Computed values

A F substitutional on O (F_O) in rutile O₂Ti (charge 0, spin 1/2, about Cs symmetry, nucleus: Ti with 6 O at 1.91 to 2.03 Å, 3.54 Å from the atom with the most spin) was studied in PBEsol on HSE06 geometries (remark: not checked against measurements), where its quadrupole coupling eQVzz/h of ⁴⁷Ti equals -13.8 MHz.
a slab model of the tetragonal ZrO₂ (101) surface (P42/nmc, free-standing, 5 cation layers) (indexed with a = 3.6 Å, b = 3.6 Å, c = 5.2 Å, coverage of 1 HF per 45 Å² on each surface) was studied in r2SCAN+rVV10 (remark: not checked against measurements), where its spacing between cation layers 1 and 2 (counted from the surface, mean of both faces) equals 2.937 Å and its spacing between cation layers 2 and 3 (counted from the surface, mean of both faces) equals 2.960 Å.
W lattice-matched in-plane to an Re(0001) substrate was studied in r2SCAN+rVV10 (remark: this method missed its lab check on wetting), where its energy per atom to add monolayer 1 from the unstrained bulk metal (negative if it wets) equals 0.50 eV, its energy per atom to add monolayer 2 from the unstrained bulk metal equals 0.41 eV, its energy per atom to add monolayer 3 from the unstrained bulk metal equals 0.46 eV, its change in surface energy from the first monolayer, against the bulk metal equals 1.22 J/m², its binding energy per atom of the first monolayer against free atoms (positive if bound) equals 7.85 eV and its energy per atom to bury the first monolayer under the substrate's top layer equals 0.20 eV.
Within HSE, an interstitial Fe atom (Feᵢ) in monoclinic HfO₂ in P2₁/c (charge 0, spin 1, about C1 symmetry, nucleus: Hf with 7 O at 2.10 to 2.24 Å and 1 Fe at 2.73 Å, 2.73 Å from the atom with the most spin) is found to have a net spin on the atom (in its Voronoi cell) of -0.150 electrons, a net s spin on the atom (in its PAW sphere) of -0.001 electrons, a net p spin on the atom (in its PAW sphere) of -0.003 electrons and a net d spin on the atom (in its PAW sphere) of -0.131 electrons.
Rh_3 on low-temperature (α) cristobalite SiO₂(101), 4.9 F·nm⁻² (prior to any reaction with the substrate) was studied in rev-vdW-DF2 (remark: the same calculation in r2SCAN+rVV10 missed its lab check; rests on an intact structure that is metastable against reacting with the surface; the flat form isn't level), where its energy of the heaped or upright form less the flat-lying form equals 0.00 eV.
scandium iridium boride (ScIr₃B) in Pm3̄m (DFT-r2SCAN optimised crystal structure) was studied in GGA-PBEsol, where its mean Fermi velocity equals 4.60 ×10⁵ m/s.
the aqueous cleavage of the Si-O bond of Si(OH)3-OC2H5 (a cluster model of deposited SiO2) by HF2⁻ (3 further explicit waters, etchant at 1 mol/L, associative path) was studied in r2SCAN-D4/SMD//B3LYP-D4 (remark: this method missed its lab check; the change with temperature is unreliable), where its log10 of the Eyring rate per bond in s⁻¹ (80 °C, 1 mol/L of etchant) equals 4.6.
the dissociative attachment process e + WO₂H → H⁻ + WO₂ in the gas phase was studied in B2GP-PLYP-D3(BJ)//ωB97X-D3(BJ) (remark: not checked against measurements), where its thermochemical threshold energy at 0 K equals 2.77 eV.
The etch step *Al + *OH + HF(g) → *Al-F + H2O(g) (HF turning OH into H2O; once the site has reacted with 1 HF) on clean (0001) facet of α-Al₂O₃ (surface unit cell of 1.37 nm²) was studied in rev-vdW-DF2//r2SCAN+rVV10 (remark: not checked against measurements; a barrierless path may exist; a higher saddle may lie on the way; a lower path may exist; a surface atom is also pulled from its site; the saddle covers only a later part of the step; the saddle covers only part of the step), where its reverse barrier (from the adsorbed products) equals 0.78 eV.
the reaction Al(CH3)(Cp)* → Al(CH3)* + (Cp)* on Al-terminated γ-TiAl(110) was studied in rev-vdW-DF2 (remark: this method missed its lab check), where its activation barrier from the adsorbed reactant equals 0.30 eV.
Within LAK on r2SCAN geometries, a Zn atom (bonded to 4 O; 3.79 Å from the defect) at an O vacancy holding one H (charge -1; as H on metal; the missing O was bonded to 1 In, 1 Ga and 1 Zn; nearest metals Zn at 1.6 Å, Ga at 2.0 Å, In at 2.5 Å, Ga at 3.2 Å and Zn at 3.7 Å) in underdense amorphous InGaZnO₄ of density 4.75 g/cm³ (remark: such values missed their lab check; a learned potential made the glass; metals trap two of the electrons, and in HSE06 such forms are almost never as stable as charge +1) is found to have a quadrupole coupling C_Q of ⁶⁷Zn of -10.6 MHz.
O₃ on an initially clean (100) surface of Si₀.₅Ge₀.₅ with tilted (buckled) dimers in a p(2×2) arrangement (undissociated, 0.82 molecules/nm²) was studied in rev-vdW-DF2//r2SCAN+rVV10 (remark: the same calculation in r2SCAN+rVV10 missed its lab check; one random arrangement of the alloy; at best metastable, as a reacted form is lower in r2SCAN+rVV10), where its adsorption energy (negative if bound) equals -3.99 eV.
Within rev-vdW-DF2 on r2SCAN+rVV10 geometries, single Li adatom on a free-standing pristine GaSe monolayer (remark: not checked against measurements) is found to have a barrier to pass through the sheet from where it lands of 1.12 eV.
an O vacancy with added H near the interface of amorphous HfO2 on amorphous In3GaZn2O8 (0.1 Å into the amorphous HfO2 from interface 1) was studied in r²SCAN (remark: one site in one model; one charge is only metastable; the glass itself may hold the carrier; the passivant doesn't stay bonded at the defect; includes a wider rearrangement of the stack; the same calculation in HSE06 missed its lab check), where its transition level above valence band of amorphous In3GaZn2O8 (+3/+1) equals 1.97 eV and its transition level above valence band of amorphous In3GaZn2O8 (+2/+1) equals -0.35 eV.
Within B2GP-PLYP-D3(BJ)//ωB97X-D3(BJ), the gas-phase dissociative ionization e⁻ + SiMeCl → SiCl + CH3⁺ + 2 e⁻ (remark: not checked against measurements) is found to have a thermochemical threshold energy at 0 K of 12.81 eV.
the reaction Rh(acac)(CO)2(g) + 27/4 O2(g) → Rh(s) + 7 CO2(g) + 7/2 H2O(g) (acac: acetylacetonate) was studied in ωB97M-V with measured sublimation enthalpies (remark: this method missed its lab check), where its reaction enthalpy at 298 K equals -30.27 eV.